Computed values

thortveitite-type Sc2Ge2O7(110) slab by r2SCAN => ionisation energy 7.68 eV
BaPb3 [Pm-3m, no. 221], spin-paired calculation by r2SCAN+rVV10 => density 9.66 g/cm3, atomisation energy per atom 3.34 eV per atom, electronic density of states at the Fermi level N(EF) 0.207 per eV per atom; vs lab value: BaPb3 (Mg3In type, R-3m): density 9.62 g/cm³ (single crystal, X-ray density, single-crystal X-ray diffraction)